Calculated properties

| compound | case | method | remark | result |
|---|---|---|---|---|
| amorphous In-Ga oxide (In:Ga = 1:1) | O atom (neighbours Ga at 1.93 Å (which has 5 O), In at 2.05 Å (5 O), In at 2.17 Å (6 O)), defect-free, quenched sample 7, 1 eV broadening, energy scale calibrated to ZnO's measured peak | LAK with a full core hole on r2SCAN geometries | such values missed their lab check; a learned potential made the glass | oxygen K-edge photoabsorption onset (defined by σ reaching 0.25 Mb) 531.10 eV; center of mass of the O K-edge XAS spectrum between 528 and 548 eV 538.39 eV; O K-edge XAS peak position (1st of 3 peaks) 532.9 eV; energy position of oxygen K-edge XANES peak 2 of 3 537.5 eV; position of the 3rd of 3 oxygen K-edge X-ray absorption peaks 546.0 eV |
| clean Co(0001) surface | W atom (in F4W; bonded to 4 F, and to Co of the surface) of the adsorbed product of the step WF5* → WF4* + F* (earlier: WF6 dissociates at its bond to F), surface coverage 1.19 nm⁻² | r2SCAN on r2SCAN+rVV10 geometries | the product may have lower forms | ground-state partial charge on W from Bader analysis 2.27 e; Bader charge on core-ionised W, counting the hole's positive charge 1.89 e; W local magnetic moment (spin part, ground state) -0.25 μ_B; site-resolved W spin moment after core-hole creation -1.06 μ_B; screening electrons gained by the adsorbate with the core hole (Bader count, which overstates charge transfer) 1.28 |